DFT (PBEsol) gives a 2D slab of AsSbSeTe2 a lowest q = 0 optical phonon frequency ν_opt (minus sign if imaginary) of 49.31 cm⁻¹. DFT (PBEsol) gives rutile SnO2 in P42/mnm (-3% uniaxial strain along [001]) a conduction-band effective mass of 0.20 m₀. In experiments on unstrained SnO2 (P42/mnm), the electron mass is 0.3 m_e (density-of-states).